First-principles data

Al1 I3 Rb1 (11-3) (space group P2_1/c, #14) was studied in r²SCAN+rVV10, where its surface energy equals 0.2 J/m².